Within r²SCAN, Si(Al) (12-fold site) in CoAl4 (#139) (1 in 36) (remark: doubtful) is found to have an energy of substitution of 0.54 eV.
Within SOGGA, Yb2FeS4 (#141) (remark: 4f moments left out) is found to have a density of states N(E) averaged over approximately E_F ± 0.4 eV of 0.512 states/eV per atom, a spin polarization P close to the Fermi level of -96.52 % and a maximum local spin moment of 3.197 Bohr magnetons.
Within r²SCAN, Y3LuN2Bi2 (#74) is found to have a density of states N(E) averaged over approximately E_F ± 0.4 eV of 0.090 states/eV per atom and a ΔH_mix relative to Y2NBi (P4/nmm) and Lu2NBi (P4/nmm) of 17.49 meV/atom.
Within GGA-PBEsol, Mg2Au3Ag4 (C2/m) is found to have a bulk modulus B of 116 GPa.
a (10-11)-oriented Ta6Fe7 surface (#166) (4.1 Å film) was studied in GGA-PBEsol, where its density of states N(E) averaged over approximately E_F ± 0.2 eV equals 1.221 states/eV per atom, its spin polarization P close to the Fermi level equals 0.97 % and its maximum local spin moment equals 2.263 Bohr magnetons.
Al(Zn) (next to 4 Ta and 8 Zn) in TaZn3 (#123) (1 in 24) was studied in r²SCAN, where its energy of substitution equals 0.09 eV.
Within LDA, S(I) in a sheet of SrHI (1 in 8) is found to have an ionisation energy of 6.32 eV.
A neutral Mo vacancy (site 1 of 3) in Mo3Re2S10 (Cm) (30-atom cell) was studied in r²SCAN-L (remark: doubtful: the average over energy may be far from the value at the Fermi level itself, and can even change the other way), where its density of states N(E) averaged over approximately E_F ± 0.4 eV equals 0.293 states/eV per atom.
Neutral Sc(i) in ScPdSi (#157) (27-atom cell, from the pure elements) was studied in HSE (remark: doubtful: it includes the strain energy of another functional's geometry), where its formation energy equals 3.24 eV.
Within DD-RSH-CAM, S substituting for Cl in LuH2O2Cl (Pnma) (1 in 8) is found to have a calculated energy separation between the highest filled and lowest empty states of 3.503 eV, a net magnetic moment of the simulation cell (spin only) of 1 Bohr magnetons and a maximum local spin moment of 0.691 Bohr magnetons.
a (100)-oriented SrBe2N2 surface (#140) (11.2 Å film) was studied in GGA-PBEsol, where its surface energy equals 2.27 J m⁻².
Within HSE, a (100)-oriented Be2SnGeP4 surface (#82) (10.5 Å film) (remark: doubtful: the cells may differ in a second way, such as a distortion that only some of them made, so their differences needn't come from the stated change) is found to have a calculated E_gap of 1.34 eV.
The (11-20) surface of Sc4PtAu2Zn (R-3m) (7.0 Å film) was studied in r²SCAN, where its electron work function equals 3.67 eV.
Within GGA-PBEsol, Pt(Si) in Zn2SiO4-II (1 in 4) is found to have a net magnetic moment of the simulation cell (spin only) of 1.999 Bohr magnetons and a maximum local spin moment of 0.890 Bohr magnetons.
Within r²SCAN, Au(Mg) (site 2 of 3) in Mg6LaCu2 (#123) (1 in 24) is found to have an energy of substitution of -1.21 eV.
Sc(Mo) (site 1 of 3) in Mo3SnS7Te (#156) (1 in 9) was studied in rVV10, where its energy of substitution equals -1.20 eV.
Sb(Te) in Ga2S2Te (#109) (1 in 8) was studied in r²SCAN, where its energy of substitution equals 1.26 eV.
Zr substituting for Hf in HfTa3C2 (P-3m1) (1 in 6) was studied in r²SCAN, where its density of states N(E) averaged over approximately E_F ± 0.4 eV equals 0.463 states/eV per atom.
Within GGA-PBEsol, Zr(Sc) (next to 9 Ag and 1 Au) in Sc2AuAg3 (#99) (1 in 8) is found to have an energy of substitution of 0.65 eV.
Within rev-vdW-DF2+U, SrEuAg2Cu2Ge4 (C222) is found to have a density of states N(E) averaged over approximately E_F ± 0.4 eV of 0.343 states/eV per atom, a spin polarization P close to the Fermi level of 2.76 % and a maximum local spin moment of 6.710 Bohr magnetons.
a (100)-oriented Cs2AsF5 surface (#107) (6.6 Å film) was studied in SevenNet-0+D3(BJ) (machine-learned potential), where its surface energy equals 0.26 J m⁻².
Mn substituting for Ni in NiAl2O4 (I41/amd) (1 in 4) was studied in HSE, where its net magnetic moment of the simulation cell (spin only) equals 11 Bohr magnetons and its maximum local spin moment equals 4.511 Bohr magnetons.
Within r²SCAN+D3(BJ), Br(Se) in tetradymite-type Bi2Se2Te (1 in 14) is found to have an a-axis lattice constant of 4.272 Å, a c lattice constant of 29.77 Å, an average of the 3 shortest interatomic distances from the doping site of 3.081 Å and a per-atom volume change ΔV/V_0 of 1.111 %.
Sb(As) in La5In2As (#140) (1 in 4) was studied in r²SCAN, where its density of states N(E) averaged over approximately E_F ± 0.4 eV equals 0.916 states/eV per atom.
Within r²SCAN+rVV10, Tl(In) in In2MnTeO8 (#65) (12.5% Tl) is found to have a calculated largest spacing between adjacent energy levels near the Fermi level of 1.014 eV and a calculated energy separation between the highest filled and lowest empty states of 1.014 eV.
Zn(Cu) in ScCu4Sn (#216) (1 in 16) was studied in SevenNet-l3i5 (machine-learned potential), where its energy of substitution equals -0.02 eV.
Within MACE-MPA-0 (machine-learned potential), ZrSnS2Se2 (#8) (remark: doubtful: it includes the strain energy of another functional's geometry) is found to have a formation enthalpy of -0.85 eV atom⁻¹.
Within r²SCAN+SOC, a (100)-oriented Zr2Mo3Ge4 surface (#14) (12.8 Å film) is found to have an electron work function of 4.49 eV.
Within r²SCAN, AgCuHgSnTe4 (I-4) is found to have an a-axis lattice constant of 6.408 Å and a c lattice constant of 12.50 Å.
Within r²SCAN, a (001)-oriented Mo2Ge3 surface (#12) (8.0 Å film) is found to have a surface energy of 1.61 J m⁻².
LiLuTe2 (#164) was studied in LDA (remark: doubtful: it includes the strain energy of another functional's geometry), where its formation enthalpy equals -1.24 eV atom⁻¹.
TiMo3Se5Te3 (P1) was studied in rVV10, where its density of states N(E) averaged over approximately E_F ± 0.4 eV equals 0.409 states/eV per atom.